Simulation summary

Formula; System; Theory; Remark; Thermochemical threshold at 0 K [eV]
gas-phase dissociative ionization e⁻ + TaCl4(OSiMe3) → TaCl4 + OSiMe3⁺ (rearranged) + 2 e⁻; -; B2GP-PLYP-D3(BJ)//ωB97X-D3(BJ); not checked against measurements; 11.08
the gas-phase dissociative ionization e⁻ + GaMe2(O2CH) → GaMe(O2CH) + CH3⁺ + 2 e⁻; -; ωB97M-V//ωB97X-D3(BJ); not checked against measurements; 13.08
appearance of Cl⁺ from gaseous LaHCl2 under electron impact (co-products: LaHCl + 2 e⁻); -; B2GP-PLYP-D3(BJ)//ωB97X-D3(BJ); not checked against measurements; 18.17
the gas-phase dissociative ionization e⁻ + GaClI2 → GaClI⁺ + I + 2 e⁻; -; PBE0-D3(BJ)//ωB97X-D3(BJ); not checked against measurements; 10.59
gas-phase dissociative ionization e⁻ + Hf(NMe2)(OH)3 → Hf(OH)3⁺ + NMe2 + 2 e⁻; -; B2GP-PLYP-D3(BJ)//ωB97X-D3(BJ); not checked against measurements; 10.45
the gas-phase dissociative electron attachment e⁻ + CHF2CF2 → C2HF3 + F⁻; parent molecule: 1,1,2,2-tetrafluoroethyl radical; B2GP-PLYP-D3(BJ)//ωB97X-D3(BJ); not checked against measurements; -0.83
dissociative electron ionisation of an isolated HfCl3(OH) molecule into HfCl2(OH)⁺, atomic chlorine and 2 outgoing electrons; -; CCSD(T)//ωB97X-D3(BJ); not checked against measurements; 12.62
appearance of F⁺ from gaseous CH2FCHF2 under electron impact (co-products: CHF2CH2 + 2 e⁻); parent molecule: 1,1,2-trifluoroethane; B2GP-PLYP-D3(BJ)//ωB97X-D3(BJ); this method's mean absolute error is over its lab check's limit; 22.02
gas-phase dissociative ionization e⁻ + Zr(NMe2)3 → Zr(NMe2)2⁺ + NMe2 + 2 e⁻; -; ωB97M-V//ωB97X-D3(BJ); not checked against measurements; 9.33
the gas-phase ion-pair formation e⁻ + CBr → C⁺ + Br⁻ + e⁻; -; PBE0-D3(BJ)//ωB97X-D3(BJ); not checked against measurements; 11.81
gas-phase dissociative electron attachment e⁻ + Si(OMe)3(OCH2CF3) → Si(OMe)2(OCH2CF3) + OCH3⁻; -; ωB97M-V//ωB97X-D3(BJ); not checked against measurements; 3.91
the gas-phase dissociative electron attachment e⁻ + GeCl3(dmae) → GeCl3⁻ + dmae; dmae: 2-dimethylaminoethoxo; ωB97M-V//ωB97X-D3(BJ); not checked against measurements; -0.11
ion-pair production in the gas phase (e + MoH2Cl2 → MoHCl2⁺ + H⁻ + e); -; r2SCAN-D4//ωB97X-D3(BJ); not checked against measurements; 10.53
gas-phase dissociative ionization e⁻ + Cp → C5H4 (SMILES [C]1C=CC=C1) + H⁺ + 2 e⁻; parent molecule: cyclopentadienyl radical; r2SCAN-D4//ωB97X-D3(BJ); not checked against measurements; 18.25
gas-phase dissociative ionization e⁻ + AsMe2 → AsMe + CH3⁺ + 2 e⁻; -; B2GP-PLYP-D3(BJ)//ωB97X-D3(BJ); not checked against measurements; 12.25
the gas-phase dissociative ionization e⁻ + Bi(OH)3 → Bi(OH)2 + OH⁺ + 2 e⁻; -; B2GP-PLYP-D3(BJ)//ωB97X-D3(BJ); not checked against measurements; 16.30
gas-phase dissociative electron attachment e⁻ + GeHMeCl → GeMeCl + H⁻; -; CCSD(T)//ωB97X-D3(BJ); not checked against measurements; 1.11
the gas-phase dissociative ionization e⁻ + BuPO3H2 → CH2CH2P(O)(OH)2⁺ (rearranged) + C2H5 + 2 e⁻; parent molecule: butylphosphonic acid; CCSD(T)//ωB97X-D3(BJ); not checked against measurements; 11.40
gas-phase dissociative ionization e⁻ + Ta(O)H(OiPr)2 → TaH(OiPr)2 + O⁺ + 2 e⁻; -; B2GP-PLYP-D3(BJ)//ωB97X-D3(BJ); "not checked against measurements; a ground state's spin is unsure"; 22.26
gas-phase dissociative electron attachment e⁻ + MoCl2(NCMe)2 → MoCl(NCMe)2⁻ (rearranged) + Cl; NCMe: acetonitrile; r2SCAN-D4//ωB97X-D3(BJ); not checked against measurements; 2.05
the gas-phase dissociative electron attachment e⁻ + InCl2(NH2) → InCl2 + NH2⁻; -; r2SCAN-D4//ωB97X-D3(BJ); not checked against measurements; 2.15
the gas-phase dissociative ionization e⁻ + TeO2(OH)2 → TeO2(OH) + OH⁺ + 2 e⁻; -; ωB97M-V//ωB97X-D3(BJ); not checked against measurements; 15.64
gas-phase dissociative ionization e⁻ + Ru(CO)4(CNMe) → Ru(CO)4 + CNMe⁺ + 2 e⁻; CNMe: methyl isocyanide; r2SCAN-D4//ωB97X-D3(BJ); not checked against measurements; 12.81
gas-phase ion-pair formation e⁻ + W(tBu)Cl5 → W(tBu)Cl4⁺ + Cl⁻ + e⁻; -; B2GP-PLYP-D3(BJ)//ωB97X-D3(BJ); "not checked against measurements; a ground state's spin is unsure"; 6.31